Within r2SCAN+rVV10, an α-In2Se3-type monolayer of In2S3 (at -2% biaxial strain, uniform polarization reversal at fixed lattice, starting with the fourfold metal below and sixfold above, s is the path length over all atoms) (remark: not checked against measurements) is found to have a vacuum-to-vacuum electrostatic potential step (top minus bottom, s = 2.82 Å) of -0.06 V, a vacuum-to-vacuum electrostatic potential step (top minus bottom, s = 3.26 Å) of 0.37 V, a vacuum-to-vacuum electrostatic potential step (top minus bottom, s = 3.61 Å) of 0.76 V, a vacuum-to-vacuum electrostatic potential step (top minus bottom, s = 4 Å) of 1.15 V, a vacuum-to-vacuum electrostatic potential step (top minus bottom, s = 4.42 Å) of 1.44 V and a vacuum-to-vacuum electrostatic potential step (top minus bottom, s = 4.93 Å) of 1.63 V.

Within HSE06, a Cu(Zr) center in hafnium zirconate (HfZrO4) (space group #4) (alloy with an ordered atomic arrangement) is found to have a d_min(Cu–O), q = +3 of 1.80 Å, an off-center displacement of Cu (charge state +3) of 0.84 Å, a d_min(Cu–O), q = +1 of 1.90 Å, an off-center displacement of Cu (charge state +1) of 0.46 Å, a d_min(Cu–O), q = -1 of 1.94 Å and an off-center displacement of Cu (charge state -1) of 0.32 Å.

The reaction Cl* + H* → HCl(g) (recombinative desorption) with one atom from each of two neighbouring top atoms that aren't dimerised (SiH-Cl and SiH-H) on otherwise hydrogen-terminated Ge(001) 2x1 surface whose outermost substrate layer is Si (lateral cell area of 2.56 nm²) was studied in r2SCAN+rVV10 (remark: not checked against measurements), where its energy of reaction to the separated products equals 1.03 eV, its reaction energy with products still adsorbed equals 0.89 eV and its energy needed to release the adsorbed product into the gas phase equals 0.14 eV.

The reaction MoO2Cl2 → MoOCl2* + O* on bare CoSi2(111), ending in a Si-Co-Si trilayer (1.10 nm² cell, gas at 10 Pa) was studied in transition-state theory on rev-vdW-DF2//r2SCAN+rVV10 (remark: this method missed its lab check on sticking probabilities; a higher saddle may lie on the way; other bonds change too; the adsorbed molecule has a nearly broken bond; with estimated vibrations), where its log10 of the forward rate constant from the adsorbed state (s⁻¹) at 250 °C equals 5.0.